DFT results

| compound | space group | case | method | result |
|---|---|---|---|---|
| NaN$_3$ | I4/mcm | - | DFT-LDA | elastic stiffness constant C$_{13}$ 12.37 GPa; elastic stiffness constant C$_{33}$ 68.94 GPa; elastic stiffness constant C$_{44}$ 13.96 GPa; Poisson's ratio (Hill) 0.260; aggregate compressional wave velocity V$_P$ 5.656 km s⁻¹; speed of sound (shear waves, polycrystal) 3.221 km s⁻¹ |
| Cu2ZnGeTe4 | I-42m | -3% uniaxial strain along [110] | DFT (PBEsol) | lowest zone-center optical phonon frequency (negative if imaginary) 50.31 cm^-1 |
| NbTi$_2$Mo$_5$ | I4/mmm | - | r2SCAN meta-GGA | room-temperature resistivity 12 micro-ohm cm |
| PdIrGe | P63mc | - | r2SCAN+D3(BJ)-ATM | density of states within about 0.2 eV of the Fermi energy 0.391 states/eV per atom |